tetragonal Ba₂TiNbO₆ [#123] (-2% biaxial strain in the (001) plane) was studied in optB88-vdW, where its density of states N(E) averaged over approximately EF ± 0.2 eV equals 0.208 states/eV per atom, its ΔE vs. the undeformed cell equals 13.46 meV/atom and its mean in-plane stress σ∥ (positive = tensile) equals -7.876 GPa.
hexagonal RbC₈ [#191] (+2% biaxial strain in the (0001) plane) was studied in DFT (PBE), where its density of states N(E) averaged over approximately EF ± 0.2 eV equals 0.246 states/eV per atom and its mean in-plane stress σ∥ (positive = tensile) equals 11.46 GPa.
Within DFT (PBE), cubic Au₃Zn [#221] is found to have a density of states N(E) averaged over approximately EF ± 0.2 eV of 0.325 states/eV per atom, a mean Fermi speed of 9.959 10⁵ m/s, a VRH shear modulus G of 17.78 GPa, an aggregate Young's modulus Y (VRH) of 51.01 GPa, a C11 of 144.5 GPa and a C12 of 122.4 GPa.
Pt6InAs [P4/mmm] (on the lattice of Pt6InSb) was studied in DFT (PBE), where its density of states N(E) averaged over approximately EF ± 0.2 eV equals 0.715 states/eV per atom.
orthorhombic W₂Mo [#67] was studied in DFT-LDA, where its density of states N(E) averaged over approximately EF ± 0.2 eV equals 0.537 states/eV per atom.
Within SCAN, cubic Fe₅Pt₃ [#229] (on the lattice of Fe5Ni3) is found to have a density of states N(E) averaged over approximately EF ± 0.2 eV of 0.933 states/eV per atom, a spin polarization around the Fermi energy of -73.56 % and a max. atomic spin moment ms of 2.917 Bohr magnetons.
Within optB88-vdW, orthorhombic HgPdSi₂ [#63] is found to have a density of states N(E) averaged over approximately EF ± 0.2 eV of 0.440 states/eV per atom.
Within DFT (PBEsol), orthorhombic AgCuAl₄ [#65] is found to have a density of states N(E) averaged over approximately EF ± 0.2 eV of 0.300 states/eV per atom.
NiPdGe2 [Pmn21] (-4.5% biaxial strain in the (001) plane, other dimensions held) was studied in r²SCAN+rVV10, where its density of states N(E) averaged over approximately EF ± 0.2 eV equals 0.268 states/eV per atom.
tetragonal YPt₂InP [#129] was studied in DFT (PBE), where its density of states N(E) averaged over approximately EF ± 0.2 eV equals 0.645 states/eV per atom.
Within DFT (PBEsol), trigonal AgCuAl [#156] (at 9 GPa) is found to have a density of states N(E) averaged over approximately EF ± 0.2 eV of 0.291 states/eV per atom and a mean Fermi speed of 9.156 10⁵ m/s.
Hf4ZrC2N3 [Imm2] (+0.5% biaxial strain in the (001) plane) was studied in vdW-DF-cx, where its density of states N(E) averaged over approximately EF ± 0.2 eV equals 0.270 states/eV per atom.
Within DFT (PBEsol), ZrMoCSi [R3m] is found to have a density of states N(E) averaged over approximately EF ± 0.2 eV of 0.435 states/eV per atom and a mean Fermi speed of 3.257 10⁵ m/s.
Within RPBE, cubic Li₂AgBi [#225] is found to have a density of states N(E) averaged over approximately EF ± 0.2 eV of 0.330 states/eV per atom and a mean Fermi speed of 6.556 10⁵ m/s.
monoclinic TaPtSe₄ [#10] (at 1 GPa) was studied in vdW-DF, where its density of states N(E) averaged over approximately EF ± 0.2 eV equals 0.582 states/eV per atom.
Within DFT (PBEsol), AuCuSn2 [P-3m1] (+1.6% biaxial strain in the (0001) plane) is found to have a density of states N(E) averaged over approximately EF ± 0.2 eV of 0.349 states/eV per atom and a mean Fermi speed of 10.83 10⁵ m/s.